First-principles data

MgPtO3 in R3c, no. 161, n-type carriers; HSE06+SOC; S (600 K, doping 1e+18 cm⁻³): -773 uV/K; S (600 K, doping 1e+19 cm⁻³): -575 uV/K; S (600 K, doping 1e+20 cm⁻³): -378 uV/K; S (600 K, doping 1e+21 cm⁻³): -188 uV/K
BaThBr6 in Pmma, no. 51, hole-type charge carriers; HSE06+SOC; S (600 K, doping 1e+18 cm⁻³): 691 uV/K; S (600 K, doping 1e+19 cm⁻³): 493 uV/K; S (600 K, doping 1e+20 cm⁻³): 298 uV/K; S (600 K, doping 1e+21 cm⁻³): 126 uV/K
MgZn2WN4 in I-42m, electrons; HSE06+SOC; S (600 K, doping 1e+18 cm⁻³): -568 uV/K; S (600 K, doping 1e+19 cm⁻³): -371 uV/K; S (600 K, doping 1e+20 cm⁻³): -191 uV/K; S (600 K, doping 1e+21 cm⁻³): -86 uV/K
AgSnF5 in C2/c, no. 15, n-type carriers; r²SCAN+SOC; S (600 K, doping 1e+18 cm⁻³): -501 uV/K; S (600 K, doping 1e+19 cm⁻³): -306 uV/K; S (600 K, doping 1e+20 cm⁻³): -129 uV/K
Cs2KRhF6 in Fm-3m, electrons; r²SCAN+SOC; S (600 K, doping 1e+18 cm⁻³): -790 uV/K; S (600 K, doping 1e+19 cm⁻³): -592 uV/K; S (600 K, doping 1e+20 cm⁻³): -393 uV/K; S (600 K, doping 1e+21 cm⁻³): -195 uV/K
In2AlAs3 in I-4m2, no. 119, n-type carriers; r²SCAN+SOC; S (600 K, doping 1e+18 cm⁻³): -243 uV/K; S (600 K, doping 1e+19 cm⁻³): -94 uV/K
MgZnTe2 in Pmn2_1, no. 31, n-type carriers; HSE06+SOC; S (600 K, doping 1e+18 cm⁻³): -349 uV/K; S (600 K, doping 1e+19 cm⁻³): -167 uV/K; S (600 K, doping 1e+20 cm⁻³): -84 uV/K
Rb2CO3 in P21/c, electrons; HSE06+SOC; S (600 K, doping 1e+18 cm⁻³): -509 uV/K; S (600 K, doping 1e+19 cm⁻³): -313 uV/K; S (600 K, doping 1e+20 cm⁻³): -136 uV/K
NaMgF3 in Pnma, no. 62, n-type carriers; r²SCAN+SOC; S (600 K, doping 1e+18 cm⁻³): -506 uV/K; S (600 K, doping 1e+19 cm⁻³): -310 uV/K; S (600 K, doping 1e+20 cm⁻³): -133 uV/K
BiMgO(AsO4) in P-1, no. 2, n-type carriers; HSE06+SOC; S (600 K, doping 1e+18 cm⁻³): -712 uV/K; S (600 K, doping 1e+19 cm⁻³): -514 uV/K; S (600 K, doping 1e+20 cm⁻³): -318 uV/K; S (600 K, doping 1e+21 cm⁻³): -131 uV/K
CdZn4Te5 in P3m1, no. 156, hole-type charge carriers; HSE06+SOC; S (600 K, doping 1e+18 cm⁻³): 425 uV/K; S (600 K, doping 1e+19 cm⁻³): 234 uV/K; S (600 K, doping 1e+20 cm⁻³): 104 uV/K
Ba4InTaO8 in Cmmm, no. 65, n-type carriers; r²SCAN+SOC; S (600 K, doping 1e+18 cm⁻³): -583 uV/K; S (600 K, doping 1e+19 cm⁻³): -388 uV/K; S (600 K, doping 1e+20 cm⁻³): -213 uV/K; S (600 K, doping 1e+21 cm⁻³): -85 uV/K